Simulation summary

Formula & Space group & System & Method & Remark & Result \\
\hline
InNaGeO4 & I-4 & - & GGA-PBEsol & - & conduction-band effective mass 0.41 mₑ \\
AuPdHf2 & Fm-3m & - & HSE & without LO-TO splitting & highest Γ-point phonon frequency 121 cm^-1 \\
In3As2Sb & Cmc21 & - & GGA-PBEsol & - & Debye temperature Θ_D from the average sound velocity 216.8 K \\
TiCoAl & I4mm & -1% uniaxial strain along [001] & HISS & - & atomic volume 13.1 Å3/atom \\